Simulation summary

| compound | symmetry | system | expt. | method | result |
|---|---|---|---|---|---|
| Mn2GeO4 | Fd-3m, cubic | - | Mn2GeO4 (high-pressure form, orthorhombic, Pbam): density = 5.69 g/cm³ (X-ray density, X-ray diffraction) | r²SCAN+U | theoretical density 5.22 g/cm^3; E_hull (compound itself excluded from the hull) 6 meV/atom |
| AgCuZnSiTe4 | I-4 | (101) surface | - | r²SCAN+rVV10 | surface energy per unit area 0.47 J/m^2 |